{"compound": "monoclinic ZrO2", "system": "substitutional Al impurity at the Zr site complexed with a F interstitial defect, charge -1, spin 1/2, about C1 symmetry", "method": "PBEsol on HSE06 geometries", "remark": "this charge is never the stable one", "total spin population on the Al atoms [electrons]": 0.00, "total spin population on the F atoms [electrons]": 0.00, "total spin population on the O atoms [electrons]": 1.02, "total spin population on the Zr atoms [electrons]": -0.02}
{"compound": "wurtzite AlN", "space_group": "P63mc", "system": "Si on Al's site next to Zn on Al's site, charge +1, spin 1/2, about C1 symmetry", "method": "DD-PBE0 on HSE06 geometries", "total spin population on the Al atoms [electrons]": 0.00, "total spin population on the N atoms [electrons]": 0.95, "total spin population on the Si atoms [electrons]": 0.00, "total spin population on the Zn atoms [electrons]": 0.05}
{"compound": "alpha-Al2O3", "space_group": "R-3c", "system": "Hf on Al's site next to interstitial O, charge +2, spin 1/2, about C1 symmetry", "method": "r2SCAN on HSE06 geometries", "total spin population on the Al atoms [electrons]": 0.00, "total spin population on the Hf atoms [electrons]": 0.00, "total spin population on the O atoms [electrons]": 1.00}